First-principles data

At the r2SCAN meta-GGA level, TaMoPt₂ (I4/mmm, No. 139) shows a DOS at EF of 0.68 per eV per atom.
According to r2SCAN meta-GGA, Pt2AuZn6 (Immm) has a DOS at EF of 0.28 per eV per atom.